Calculated properties

[DFT-r2SCAN] InCuTlLiS4 (space group I-4): average volume per atom = 22 Å^3/atom
[DFT-r2SCAN] lithium ditungstate (space group P2_1/c): elastic shear modulus = 30 GPa, Young's modulus of elasticity = 74 GPa
[DFT-r2SCAN] tetragonal magnesium orthotitanate: elastic shear modulus = 79 GPa, Young's modulus of elasticity = 203 GPa
[DFT-r2SCAN] ScPd2 intermetallic (space group I4/mmm), (001) surface plane: E_vac − EF = 4.3 eV